First-principles data

formula  space group  case  functional  remark  result
RuIr3  #12  Ni_Ir defect (site 3 of 3), on 1 of 24 sublattice sites  LDA  -  electronic DOS in a window of about ±0.4 eV centered on the Fermi energy 0.952 states/eV per atom
Ba3Au4  -  (010)-oriented film, approximately 12 Å thick, with Ag on the outermost Au sites  HSE06  -  calculated electronic band gap 0.00 eV
SrSi2-type BaSi2  -  Cs_Ba defect, on 1 of 16 sublattice sites  BEEF-vdW  doubtful: it includes the strain energy of another functional's geometry  energy of substitution 2.15 eV
Sc2NS(11-20) surface  #194  6.6 Å thick film  optPBE-vdW  doubtful: it includes the strain energy of another functional's geometry  surface energy σ 1.73 J/m2
Cs2UO4(100) surface  #139  8.7 Å thick film  r2SCAN  -  EA 2.05 eV
YScCu2O2TeSe  #44  -  r2SCAN  -  average volume per atom 16.8 A^3/atom
Cr  Pm-3n  Na substituting for Cr (12-fold site), 1 in 32  r2SCAN  -  energy of substitution 5.33 eV
AuAsO4  I-4  (100) surface, 9.0 Å film  PBEsol+D3(BJ)  -  EA 6.24 eV
InAl7P2As6  #160  neutral v_Al defect (site 7 of 7), 48-atom supercell, referenced to the pure elements  HSE06  doubtful: it includes the strain energy of another functional's geometry  E_form 5.13 eV
TbScGe  I4/mmm  (100) surface, 8.4 Å film  PBEsol  -  electron work function 3.28 eV
ScSe2  #2  nanosheet, 2 monolayers  HISS+SOC  doubtful  CBM effective mass 0.85 m0
BaPdAs(11-20) surface  #187  8.6 Å thick film  rev-vdW-DF2  -  calculated electronic band gap 0.00 eV